Calculated properties

orthorhombic SnMgKRbTe4 in I222 by SCAN -> harmonic average of the effective mass of holes over crystal directions 0.700 m₀
trigonal Nb2TaKRb2O9 in P3m1 by PBEsol (remark: doubtful) -> harmonic average of the effective mass of holes over crystal directions 1.660 m₀